First-principles data

At the HISS level, TaNbV<sub>3</sub>Al (space group R3m) shows an electronic density of states near the Fermi level (within about 0.4 eV) of 0.755 states/eV per atom and an energy of mixing ΔE<sub>mix</sub> (reference states: Nb<sub>2</sub>V<sub>3</sub>Al and Ta<sub>2</sub>V<sub>3</sub>Al, both in space group R-3m) of 0.499 meV per atom. According to HSE12s, Y<sub>2</sub>ScRh<sub>3</sub>Ni<sub>3</sub>In<sub>3</sub> (space group Imm2) ((010)-plane biaxial strain: +1%) has an electronic density of states near the Fermi level (within about 0.4 eV) of 0.457 states/eV per atom, a strain energy of 2.551 meV per atom and an average of the two in-plane principal stresses (tension taken as positive) of 2.247 GPa. According to DFT (PBEsol), SrCa<sub>3</sub>Ag<sub>6</sub>Ga<sub>2</sub> (space group R3m) has an electronic density of states near the Fermi level (within about 0.4 eV) of 0.487 states/eV per atom. At the r2SCAN meta-GGA level, HfTi<sub>2</sub>S<sub>3</sub> (space group P-62c) shows an electronic density of states near the Fermi level (within about 0.4 eV) of 0.211 states/eV per atom, a highest Γ-point phonon frequency of the simulation cell of 384.5 cm⁻¹ and an energy of mixing ΔE<sub>mix</sub> (reference states: TiS and HfS, both in space group P-6m2) of 12.91 meV per atom.